Se vacancy with added F near the interface of amorphous HfO2 on monolayer WSe2, 1.6 Å from interface 1 in monolayer WSe2
functional: HSE06+D3(BJ)
remark: one site in one model; one charge is only metastable; includes a wider rearrangement of the stack; its depth differs with its charge; this method missed its lab check
Et − EV (0/-1, ML WSe2): -0.26 eV